monoclinic (P21/c) HfO2 with Eu on 12.5% of the cation sites and compensating vacancies on 3.12% of the O sites (stress-free, one quasi-random Hf28Eu4O62 cell) was studied in r2SCAN+rVV10, where its average Bader charge of Eu equals 2.20 e, its average Bader charge of Hf equals 2.71 e and its average Bader charge of O equals -1.37 e.
Within r2SCAN+rVV10, polar orthorhombic (Pca21) HfO2 with Eu on 6.25% of the cation sites and compensating vacancies on 1.56% of the O sites (σ = 0, single SQS configuration, Hf30Eu2O63) is found to have an average Bader charge of Eu of 2.20 e, an average Bader charge of Hf of 2.73 e and an average Bader charge of O of -1.37 e.